DFT results

## Ga₂Al₄P₂Sb₃As (#1)
r²SCAN results
remark: doubtful
orientationally averaged effective hole mass (harmonic average): 0.217 m_0

## diantimony tritelluride (Sb₂Te₃) (#62)
MS2 results
orientationally averaged effective hole mass (harmonic average): 1.673 m_0
experiment: Sb2Te3 (R-3m): hole mass 0.34 m_e (lower valence band, pocket principal axis m2)

## BiSb₅Te₉ (#8), atomically thin sheet, 1 layer
r²SCAN+D3(BJ) results
orientationally averaged effective hole mass (harmonic average): 0.481 m_0

## LiAgCO3 (P21)
r²SCAN results
remark: doubtful
orientationally averaged effective hole mass (harmonic average): 2.142 m_0

## KNaY4Cu2S8 (Amm2)
r²SCAN+D3(BJ)-ATM results
orientationally averaged effective hole mass (harmonic average): 0.756 m_0
mixing enthalpy with respect to Cmcm KY₂CuS₄ and Cmcm NaY₂CuS₄: 1.921 meV atom⁻¹

## Hf₂ZrS₆ (#148), atomically thin sheet, 2 layers
LDA results
orientationally averaged effective hole mass (harmonic average): 0.234 m_0

## Pb₃HgSeTe₃ (#38)
PBE results
orientationally averaged effective hole mass (harmonic average): 0.138 m_0

## tetragonal SrSnO3 (I4/mcm)
PW91 results
remark: doubtful
orientationally averaged effective hole mass (harmonic average): 2.026 m_0

## SnSi₂S₃O₃ (#1)
PBEsol results
orientationally averaged effective hole mass (harmonic average): 1.881 m_0
mixing enthalpy with respect to C2 SnSi₂O₆ and C2 SnSi₂S₆: 38.08 meV atom⁻¹

## Mg₃ZnSn₂Si₂N₈ (#5)
vdW-DF2 results
remark: doubtful
orientationally averaged effective hole mass (harmonic average): 1.175 m_0

## In₂Al₃As₅ (#160)
LDA results
orientationally averaged effective hole mass (harmonic average): 0.118 m_0

## MgPbSeTe (#160)
PBE results
orientationally averaged effective hole mass (harmonic average): 0.276 m_0
GH: 23.30 GPa
polycrystalline Young's modulus (Hill): 59.71 GPa
single-crystal elastic constant C11: 75.05 GPa
single-crystal elastic constant C12: 30.09 GPa

## Bi₂VSbO₈ (#2)
r²SCAN results
orientationally averaged effective hole mass (harmonic average): 2.371 m_0

## ZrPI (P3m1), sheet, 1 layer
AM05 results
orientationally averaged effective hole mass (harmonic average): 0.336 m_0

## Ga₃Al₂N₅ (#8)
r²SCAN+rVV10 results
orientationally averaged effective hole mass (harmonic average): 0.514 m_0

## BaSr₄Ta₂Nb₂O₁₅ (#156)
PBEsol results
remark: doubtful
orientationally averaged effective hole mass (harmonic average): 1.534 m_0

## GeC2O6 (C222)
PBE results
remark: doubtful
orientationally averaged effective hole mass (harmonic average): 2.372 m_0

## LiNH₂O₃ (#14), atomically thin sheet, 1 layer
rev-vdW-DF2 results
remark: doubtful
orientationally averaged effective hole mass (harmonic average): 4.316 m_0

## rhombohedral moly disulfide, atomically thin sheet, 2 layers
LDA results
orientationally averaged effective hole mass (harmonic average): 0.978 m_0

## CaPb3I8 (P-3m1)
PBE+D3(BJ) results
remark: doubtful
orientationally averaged effective hole mass (harmonic average): 0.864 m_0

## PbGe₃Se₄, atomically thin sheet
r²SCAN results
orientationally averaged effective hole mass (harmonic average): 0.242 m_0

## ScAlTaNbO8 (P2)
PBE results
orientationally averaged effective hole mass (harmonic average): 1.845 m_0

## Al₅GaAs₄Sb₂ (#8)
r²SCAN+D3(BJ) results
remark: doubtful
orientationally averaged effective hole mass (harmonic average): 0.223 m_0

## HfZrS₂Se₂ (#10)
PBE+D3(BJ) results
orientationally averaged effective hole mass (harmonic average): 0.476 m_0